According to r2SCAN, monoclinic Gd2WO6 (remark: the magnetic order is undecided) has a net moment of 0.00 μB/atom.
At the r2SCAN+rVV10 level, Nb4WSe10 in R3m, rhombohedral (remark: the magnetic order is undecided) shows a net moment of 0.23 μB/atom.
According to rev-vdW-DF2, La3Sb2S in Fddd, orthorhombic has a net moment of 0.00 μB/atom.
At the r2SCAN+rVV10 level, CdC4N2H10Cl4F6 in C2/c shows a net moment of 0.00 μB/atom.
At the r2SCAN level, Bi31OsO32Se16 in P4mm, tetragonal shows a net moment of 0.00 μB/atom.
At the r2SCAN level, Cs3Sr2H7 in I4/mmm, tetragonal shows a net moment of 0.00 μB/atom.
At the r2SCAN+rVV10 level, Cu16Mg8Sn7RuTe32 in I-42m shows a net moment of 0.00 μB/atom.
At the optB86b-vdW level, BiSbTeSe2 in R3m, rhombohedral shows a net moment of 0.00 μB/atom.
According to r2SCAN, Y15GaGe16O56 in Cm, monoclinic has a net moment of 0.00 μB/atom.
At the r2SCANh level, CrSn7O16 in Immm shows a net moment of 0.00 μB/atom.
At the r2SCAN level, Y3BiTe2 in Immm, orthorhombic shows a net moment of 0.00 μB/atom.
According to r2SCAN, gadolinium orthogallate in Pnma, orthorhombic has a net moment of 0.00 μB/atom.
At the r2SCAN level, Hf12Sn3TaO32 in C2, monoclinic (remark: the magnetic order is undecided) shows a net moment of 0.02 μB/atom.
According to r2SCAN, Zr15RuO32 in P1 has a net moment of 0.00 μB/atom.
According to r2SCAN+rVV10, In2AlAsSe3 in Cm, monoclinic has a net moment of 0.00 μB/atom.
According to HSE06, ordered Mg0.8Zn0.2O in Cmc2_1, orthorhombic has a net moment of 0.00 μB/atom.